| compound | case | method | remark | result |
|---|---|---|---|---|
| H-covered Si(001)-2×1, strained by −3.0% in its plane | reaction H* + H* → H2(g) (recombinative desorption) at the two atoms of one dimer (Si-H and Si-H), periodic surface cell, 2.22 nm² | transition-state theory on ωB97M-V//r2SCAN+rVV10 with a CCSD(T) cluster correction | r2SCAN+rVV10 missed its lab check on barriers | log10 of the rate coefficient for crossing the barrier, in s⁻¹, at 400 °C -8.1; log10 of the rate coefficient for crossing the barrier, in s⁻¹, at 600 °C -3.2; log10 of the rate coefficient for crossing the barrier, in s⁻¹, at 800 °C -0.1; log10 of the rate coefficient for crossing the barrier, in s⁻¹, at 1000 °C 2.1 |
| clean Ge(001)-2x1, Si top layer | reaction PH3(g) → PH2* + H* (dissociative adsorption) at the two atoms of one dimer (bare Si and bare Si), periodic surface cell, 2.56 nm² | transition-state theory on r2SCAN+rVV10 | this method missed its lab check on barriers | common logarithm of the rate constant in s⁻¹ for the adsorbed reactant to cross the barrier at 300 °C 7.4; common logarithm of the rate constant in s⁻¹ for the adsorbed reactant to cross the barrier at 400 °C 8.2; common logarithm of the rate constant in s⁻¹ for the adsorbed reactant to cross the barrier at 500 °C 8.7 |
| (101) surface of α-cristobalite SiO2 with 4.9 chlorine atoms per square nanometer | etch step (*O)3SiCl + HF(g) + NH3(g) → (*O)3SiF + HCl(g) + NH3(g) (HF replacing Cl, with NH3 as the proton's relay), supercell cross-section 1.63 nm² | transition-state theory on HSE06-D3(BJ)//r2SCAN+rVV10 with a ωB97M-V cluster correction | r2SCAN+rVV10 missed its lab check on barriers; the products lie above the transition state | log10 of the rate constant in s⁻¹ for passage from the adsorbed state through the TS at 25 °C 5.6; log10 of the rate constant in s⁻¹ for passage from the adsorbed state through the TS at 250 °C 7.8; log10 of the rate constant in s⁻¹ for passage from the adsorbed state through the TS at 600 °C 8.9 |